Computed values

amorphous SiO2 film surface with an areal OH density of 4.1/nm², C6H6 adsorbed, 1.45 nm² cell by transition-state theory on ωB97M-V//r2SCAN+rVV10 (remark: not checked against measurements; one patch of a glass that a learned potential made; the slab has a lower form) -> Arrhenius desorption activation energy of the intact molecule at 250 °C 0.59 eV, lg(k_des/s⁻¹), molecular desorption, T = 150 °C 8.0, lg(k_des/s⁻¹), molecular desorption, T = 250 °C 9.4, lg(k_des/s⁻¹), molecular desorption, T = 350 °C 10.3, lg(k_des/s⁻¹), molecular desorption, T = 450 °C 10.9
Al2SiO5 on GaN(0001), mean line of the regular O atoms inside the amorphous Al2SiO5 in a stack by r2SCAN ΔSCF on HSE06 geometries (remark: one small model of the interface) -> EB(O 1s) vs. GaN VBM, calibrated on one measured line 530.21 eV
octafluorocyclobutane adsorbed on bare monoclinic HfO2(-111), coverage 0.76 per nm², intact by HSE06-D3//r2SCAN+rVV10 (remark: not checked against measurements) -> adsorption energy, defined as E(adsorbate/surface) − E(surface) − E(free adsorbate) -0.51 eV
BN (space group F-43m), substitutional Zr on the B site at the (111) intrinsic stacking fault, charge +1 by PBEsol on r2SCAN geometries (remark: not checked against measurements) -> dopant segregation energy at the site closest to the fault plane, taken from the side of the polar fault with the lower dopant energy, negative values meaning segregation is favored -0.685 eV
an adlayer of NH2 on Si-terminated CoSi2(111), 1.12 nm² cell by rev-vdW-DF2 (remark: the surface itself rearranges) -> work function Φ at 9.9 nm⁻² 3.18 eV, average Bader charge per adsorbate at a coverage of 9.9 nm⁻² -0.73 e, work function Φ at 11.7 nm⁻² 3.07 eV, average Bader charge per adsorbate at a coverage of 11.7 nm⁻² -0.73 e, work function Φ at 12.6 nm⁻² 2.96 eV, average Bader charge per adsorbate at a coverage of 12.6 nm⁻² -0.72 e
Na + Os system (two neutral atoms in free space), lowest electronic state found, relative to the separate atoms by scalar-relativistic PBE0 (remark: not checked against measurements) -> interaction energy at a separation of 0.25 Å 7963.5 eV, interaction energy at a separation of 0.3 Å 5072.5 eV, interaction energy at a separation of 0.35 Å 3385.9 eV, interaction energy at a separation of 0.4 Å 2354.9 eV, interaction energy at a separation of 0.45 Å 1684.8 eV, interaction energy at a separation of 0.5 Å 1223.5 eV
bare RuAl(110), surface Ru atom (bonded to H, 6 Al and 4 Ru; level with the adsorbate-free surface's top heavy atom; one of 2 alike) beside reacted Ru(EtCp)2 (split into C14H17Ru (on Al and Ru) and H (on Ru)), coverage 1.00 per nm² by r2SCAN on r2SCAN+rVV10 geometries (remark: other products may be lower) -> Bader effective charge of ruthenium in the ground state -1.64 e, Bader atomic charge q(Ru) in the core-hole final state, hole charge counted -1.50 e
aqueous cleavage of the P-O bond of [PH(O)2-OPH(O)2]²⁻ by water, 3 further explicit waters, in pure water, associative path by DLPNO-CCSD(T)/CBS//B3LYP-D4 plus ωB97M-V/SMD solvation (remark: this method missed its lab check; continuum solvation is poor at so high a charge) -> ΔG(separated reactants → reactant complex) at 25 °C -2.0 kJ/mol, G_rel of the 1st TS (P–O formation with 2-fold H transfer, 25 °C, separated reactants as reference) 132.3 kJ/mol, free energy of the adduct intermediate relative to the isolated reactants at 25 °C 102.5 kJ/mol, free energy of the product complex with respect to the isolated reactants at 25 °C -18.3 kJ/mol
gaseous MnO⁻, quintet, anion of: manganese monoxide by r2SCAN-D4//ωB97X-D3(BJ) -> Eel(septet) − Eel(quintet) 0.09 eV
tetragonal P42/nmc Hf0.5Zr0.5O2 with B substituting 6.25% of the cation sites and charge-compensating vacancies on 1.56% of the O sites, stress-free, one quasi-random Hf15Zr15B2O63 cell by LDA (remark: not checked against measurements; the tetragonal cell is distorted, and is tetragonal only on average) -> ⟨ε∞⟩ 5.19
diamond cubic Si, Ni_{Si} defect, charge +1, spin 1/2, about C3v symmetry, nucleus: Si with 4 Si at 2.36 Å, 7.64 Å from the atom with the most spin, mean of 3 alike by DD-PBE0 on HSE06 geometries (remark: sensitive to the k-mesh) -> site spin magnetisation (Voronoi-cell integration) 0.009 electrons
elementary step CNCNC* + * → CNC* + CN* on Ni(111) by harmonic transition-state theory on optB88-vdW//rev-vdW-DF2 (remark: the same calculation in rev-vdW-DF2 missed its lab check on barriers) -> log₁₀ of the forward rate constant kf (s⁻¹) at 200 °C 6.8, log₁₀ of the forward rate constant kf (s⁻¹) at 300 °C 8.0, log₁₀ of the forward rate constant kf (s⁻¹) at 400 °C 8.9, 300 °C reverse rate constant per site at unit coverages, log10(k/s⁻¹) 6.2
Si(nPr)Cl3 adsorbed on Ru(0001), with a quarter layer of O in hcp hollows (2×2), coverage 0.99 per nm², intact by r2SCAN+rVV10 (remark: not checked against measurements; at best metastable, as a reacted form is lower in r2SCAN+rVV10) -> adsorption energy, defined as E(adsorbate/surface) − E(surface) − E(free adsorbate) -1.17 eV
aqueous cleavage of the Si-O bond of Si(OH)2-O in the ring Si(OH)2O(SiH2O)2 (a cluster model of strained SiO2) by acid hydrolysis with H3O⁺, 3 further explicit waters, etchant at 1 mol/L, associative path by ωB97M-V/C-PCM//B3LYP-D4 (remark: this method missed its lab check; probably too high, as the hydronium must stay beside the bond) -> ΔG(separated reactants → reactant complex) at 25 °C 35.2 kJ/mol, Gibbs free energy at 25 °C of adduct intermediate Int1 referenced to the infinitely separated reactants 78.2 kJ/mol, G(INT2, adduct) − G(separated reactants) at 25 °C 92.1 kJ/mol, free energy of the product complex with respect to the isolated reactants at 25 °C 39.4 kJ/mol
one Cu atom on free-standing monolayer h-BN with a divacancy, where it lands by r2SCAN+rVV10 -> Bader charge of Cu 0.53 e, μ_Cu (Hirshfeld) 0.29 μB, total magnetization 1 μB, minimum Cu–N separation 1.86 angstrom, minimum Cu–B separation 2.05 angstrom
Si–N bond cleavage by aqueous OH⁻ in the silicon nitride cluster model Si(NH2)3-N(SiH3)2, 3 further explicit waters, etchant at 1 mol/L, associative path by ωB97M-V/C-PCM//B3LYP-D4 (remark: this method missed its lab check) -> ΔG(separated reactants → reactant complex) at 25 °C 37.9 kJ/mol, Gibbs free energy of the first transition state (Si-O bond formation) relative to the separated reactants at 25 °C 64.2 kJ/mol, free energy of the adduct intermediate relative to the isolated reactants at 25 °C 38.3 kJ/mol, Gibbs free energy change ΔG on going from the separated reactants to the second TS (Si–N scission) at 25 °C 60.9 kJ/mol, free energy of the product complex with respect to the isolated reactants at 25 °C -17.9 kJ/mol